DFT results

## Sr5Ag2O8 in I4/mmm, (312) surface
r2SCAN results
surface energy: 1.1 J/m²

## LaAg4Ga2 in Cmmm, (131) surface
r2SCAN results
surface energy: 1.0 J/m²

## (310)-oriented Tc$_3$V$_4$Ta surface in No. 229
r2SCAN results
surface energy: 3.3 J/m²

## Fe3Ir8 in C2/m, (113) surface
r2SCAN results
surface energy: 2.3 J/m²

## (011)-oriented PtCaO$_3$ surface in No. 63
r2SCAN results
surface energy: 1.6 J/m²

## (101)-oriented δ′-Ti$_2$N surface
r2SCAN results
surface energy: 2.6 J/m²

## (010)-oriented NbIBr$_2$Cl surface in No. 71
r2SCAN+rVV10 results
surface energy: 0.1 J/m²

## (10$\bar{1}$)-oriented HfRb$_4$O$_4$ surface in No. 2
r2SCAN results
surface energy: 0.3 J/m²

## Th2Rh2Cd in P4/mbm, (310) surface
r2SCAN+rVV10 results
surface energy: 1.5 J/m²

## CdGa4Sb4Se in R3m, (11-20) surface
r2SCAN+rVV10 results
surface energy: 0.6 J/m²

## (113)-oriented Zr$_2$Hf$_3$Si$_4$ surface in No. 92
r2SCAN results
surface energy: 2.1 J/m²

## (101)-oriented chalcopyrite AlAgS$_2$ surface
r2SCAN results
surface energy: 0.5 J/m²

## (110)-oriented ZnSc$_4$ surface in No. 139
r2SCAN results
surface energy: 1.2 J/m²

## (130)-oriented AuRbS$_3$ surface in No. 15
r2SCAN results
surface energy: 0.2 J/m²

## YCuSi2 in C2/m, (001) surface
r2SCAN results
surface energy: 1.1 J/m²

## (01$\bar{1}$2)-oriented Sn$_2$Cd$_{15}$Sr$_2$ surface in No. 166
r2SCAN results
surface energy: 0.7 J/m²

## (11$\bar{2}$0)-oriented Al$_3$Ti$_4$ surface in No. 191
r2SCAN results
surface energy: 2.0 J/m²

## Sc5N4 in I4/m, (001) surface
r2SCAN results
surface energy: 1.3 J/m²

## (11$\bar{2}$0)-oriented ZrGe$_2$O$_6$ surface in No. 162
r2SCAN+rVV10 results
surface energy: 1.6 J/m²

## Sr2MgGe2N2 in P21/m, (101) surface
r2SCAN results
surface energy: 0.8 J/m²

## (100)-oriented TiNi$_4$GeO$_8$ surface in No. 216
r2SCAN+U results
remark: may be polar
surface energy: 1.6 J/m²

## ($\bar{1}$11)-oriented RbH$_2$I$_3$O$_9$ surface in No. 1
r2SCAN+rVV10 results
surface energy: 0.4 J/m²

## (001)-oriented CsAsOF$_4$ surface in No. 14
r2SCAN+rVV10 results
surface energy: 0.2 J/m²

## (130)-oriented ordered Ga$_{0.5}$Al$_{0.5}$N surface in No. 26
r2SCAN results
surface energy: 2.2 J/m²

## (10$\bar{1}$0)-oriented Mn$_3$TaHf$_2$ surface in No. 194
r2SCAN results
surface energy: 2.1 J/m²

## (10$\bar{1}$1)-oriented GaY$_3$N$_2$ surface in No. 194
r2SCAN results
surface energy: 1.3 J/m²

## Y4Ni2GaGe4 in C2/m, (311) surface, no spin
r2SCAN results
surface energy: 1.2 J/m²

## (101)-oriented Bi$_5$InNa$_2$ surface in No. 139
r2SCAN+rVV10 results
surface energy: 0.4 J/m²

## (111)-oriented PbCs$_2$O$_3$ surface in No. 63
r2SCAN results
surface energy: 0.4 J/m²

## MgBeSi2P4 in I-4, (110) surface
r2SCAN results
surface energy: 1.0 J/m²

## ScFe4Si2 in Pnnm, (100) surface
r2SCAN results
surface energy: 2.3 J/m²

## Na3SbO4 in P2/c, (011) surface
r2SCAN results
surface energy: 0.7 J/m²